Calculated properties

[BEEF-vdW on rev-vdW-DF2 geometries] Ge(111), with one H on each top Ge atom, ordered monolayer of the alkyne C6H10 (Ge-H* + R-C≡CH → Ge-CH=CHR*, R = butyl), 4.81 molecules per nm², 2 per cell (remark: this kind of calculation missed its lab check; such changes were mostly too negative): change in work function on coating (the step in the vacuum level, with no band bending) = -1.07 eV
[r²SCAN+rVV10] Pca2₁ HfO2 with 12.5% Ti on the cation sites, clamped to the polar phase's (111) plane at +2% biaxial strain, in its own lowest orientation, one quasi-random Hf28Ti4O64 cell: effective coordination number of Ti = 5.5, mean bond length of Ti = 1.983 Å, effective coordination number of Hf = 6.5, mean bond length of Hf = 2.127 Å, effective coordination number of O = 3.2, mean bond length of O = 2.106 Å